At the optB88-vdW//rev-vdW-DF2 level, the reaction SiCl2SiCl3* → SiCl3* + SiCl2* on Si-terminated tetragonal MoSi2(112) precovered with 7.3 N per nm² (1.24 nm² cell) (remark: the same calculation in rev-vdW-DF2 missed its lab check on clean surfaces' barriers; the layer has a lower arrangement that the search missed; the surface itself rearranges; may include a further rebuilding of the surface; a lower path, on which other bonds change too, may exist; the clean surface's value is doubtful) shows a transition-state energy relative to that on the clean surface, both referenced to the gas phase of 0.98 eV.

According to rev-vdW-DF2//r²SCAN+rVV10, the reaction HCl(g) → HCl(surface, split or whole) on initially clean Ge(100)-p(2×2) with buckled dimers after adsorption of 1.6 HCl molecules per nm² (1.28 nm² cell) (remark: r2SCAN+rVV10 missed its lab check on metals) has an integral reaction energy at this coverage, averaged from zero coverage of -1.59 eV and a mean energy change of the reaction on going from 0.8 nm⁻² to this coverage of -1.60 eV.

According to transition-state theory on r²SCAN+rVV10, the reaction N-H* + GaMe3 → N-GaMe2* + CH4 (first ligand exchange) on β-Si3N4(0001) surface with 6.0 NH2/nm² and 6.0 NH/nm² (1.50 nm² cell) (remark: this method missed its lab check on barriers) has a common logarithm of the barrier-crossing frequency per free site, in s⁻¹, from the gas at 1 Torr and 100 °C of -4.6, a common logarithm of the barrier-crossing frequency per free site, in s⁻¹, from the gas at 1 Torr and 200 °C of -3.8, a common logarithm of the barrier-crossing frequency per free site, in s⁻¹, from the gas at 1 Torr and 300 °C of -3.3, a common logarithm of the barrier-crossing frequency per free site, in s⁻¹, from the gas at 1 Torr and 400 °C of -2.9, a log10[k(100 °C)/s⁻¹], starting from the adsorbed state of -4.4 and a log10[k(200 °C)/s⁻¹], starting from the adsorbed state of -0.8.

At the r2SCAN meta-GGA level, a metal with a share of the trapped electrons at an O vacancy holding one H (charge -1; with two electrons trapped on metals) in amorphous InGaZnO4 (cooled at 270 K/ps) (remark: such values missed their lab check; a learned potential made the glass; most sites may ionize in a larger cell; some sites include a lasting rearrangement of the glass; most sites are probably less stable than at charge +1) shows an average absolute value of e²qQ/h (C_Q) for ⁷¹Ga at 4 such sites occupied by gallium of 19.2 MHz, a lowest gallium-71 quadrupolar coupling magnitude C_Q across 4 sites where the atom is gallium of 17.4 MHz, an absolute ⁷¹Ga C_Q (highest of 4 sites where that metal is Ga) of 23.0 MHz and a 1σ dispersion of the absolute quadrupole coupling constant C_Q of gallium-71 over 4 sites occupied by gallium of 2.6 MHz.

According to r²SCAN-D4//ωB97X-D3(BJ), the gas-phase dissociative electron attachment e⁻ + nPrNH2 → CH3CH2CH2NH⁻ + H (parent molecule: propylamine) (remark: not checked against measurements) has an E_th (thermochemical, 0 K) of 3.51 eV.

According to HSE06 hybrid DFT, a Fe_Si center in diamond cubic elemental silicon (No. 227) (charge +1, spin 3/2, about Cs symmetry, nucleus: Si with 4 Si at 2.36 to 2.38 Å, 3.8 Å from the atom with the most spin, mean of 2 alike) (remark: not fully relaxed; may be spin-contaminated; not a gapped ground state in this method; sensitive to the k-mesh) has a net spin within the atom's Voronoi cell of -0.011 electrons, a spin-up minus spin-down s occupation in the atom's PAW sphere of 0.001 electrons, a spin-up minus spin-down p occupation in the atom's PAW sphere of -0.004 electrons and an atomic d spin population ρ_d (PAW sphere) of -0.001 electrons.

At the HSE06 + one-dimensional multiphonon theory level, V_Al–Y_Al in wurtzite aluminium nitride (net spin 1 μB at charge -2 and 0 μB at charge -3, in a metastable form at charge -3) (remark: the carrier changes its orbital on the way; from an extrapolated curve; other routes probably dominate; depends on where the coupling is taken; such values missed their lab check badly, and real capture can be far faster) shows a direct nonradiative multiphonon hole capture cross section at T = 300 K, initial charge state -3 of 7.9e-19 cm², a direct nonradiative multiphonon hole capture cross section at T = 150 K, initial charge state -3 of 4e-19 cm², a direct nonradiative multiphonon hole capture cross section at T = 450 K, initial charge state -3 of 2.5e-18 cm², a nonradiative hole capture coefficient at 300 K, direct multiphonon emission, for a centre initially in charge state -3 of 7.3e-12 cm³/s and a thermal activation energy of σ_p near 300 K, hole capture by the defect in charge state -3 of 0.06 eV.

At the HSE06 hybrid DFT level, a Ga_N center in wurtzite gallium mononitride (No. 186) (charge +1, spin 3/2, about C3v symmetry, nucleus: Ga with 4 N at 1.92 to 1.96 Å, 4.94 Å from the atom with the most spin, mean of 3 alike) (remark: the isotropic part lacks core polarization) shows a smallest-magnitude principal value of the ⁶⁹Ga hyperfine tensor of 5.85 MHz, a gallium-69 hyperfine parameter along the principal axis of second-strongest coupling of 5.98 MHz and a largest-magnitude principal value of the ⁶⁹Ga hyperfine tensor of 10.0 MHz.